DFT results

Task: estimate the r2SCAN+D3(BJ) result for a Se_Mo× center (site 4 of 4) in Mo4SSe7 (P3m1) (36-atom supercell, elemental reference states).
Answer: formation enthalpy 5.45 eV

Q: What does GGA-PBE give for the Y2O2Se(11-20) surface (P-3m1) (5.8 Å thin film)?
A: The IP is 4.20 eV.

Task: estimate the LDA result for the CuNi(001) surface (C2/m) (8.4 Å thin film).
Answer: mean NN distance 2.400 Å, extent of the slab's atomic coordinates along the surface normal 7.199 Å and closest atom–atom distance 2.387 Å

Q: What does GGA-PBE give for a neutral Al vacancy (site 1 of 2) in ZnAl2Se4 (I-4) (35-atom cell)?
A: The M_tot per cell is 3 Bohr magnetons and the highest spin moment of any atom is 0.343 Bohr magnetons.

Q: What does GGA-PBEsol give for InAlGa2O6 (R3)?
A: The density ρ is 6.226 g/cc, the mean NN distance is 1.935 Å, the lattice parameter a is 5.086 Å, the lattice constant c is 13.47 Å, the average distance from Al to its 6 nearest neighbors is 1.943 Å and the average distance from In to its 6 nearest neighbors is 2.171 Å.

Q: What does PBE+D3(BJ) give for a P_Se center in SnSSe (P2/m) (1/8 substitution)?
A: The substitution energy E_sub is 1.76 eV.

Q: What does PBE+D3(BJ) give for the cubic AlP(110) surface (9.7 Å thin film) (remark: doubtful: it includes the strain energy of another functional's geometry)?
A: The γ_surf is 1.17 J/m^2.

Task: estimate the HSE result for the LiP5(100) surface (Pna21) (10.5 Å thin film).
Answer: calculated band gap E_g 1.28 eV